bixbyite In₂O₃ (Ia3̄), substitutional zinc impurity at the indium site (Zn_{In}), C2-symmetric In site, charge +3, 2 unpaired electrons by DFT-HSE06 (remark: rough, as an atom is too loosely held to be harmonic) -> on-site force constant of Zn (softest direction) 6.3 eV/Å², on-site force constant of Zn (intermediate direction) 13.1 eV/Å², on-site force constant of Zn (stiffest direction) 18.8 eV/Å²